DFT results

[r2SCAN on r2SCAN+rVV10 geometries] bare monoclinic HfO2(-111), intact adsorbed SiH(NMe2)3, coverage 0.76 per nm²: ΔVL on adsorption with respect to the adsorbate-free substrate = -0.79 eV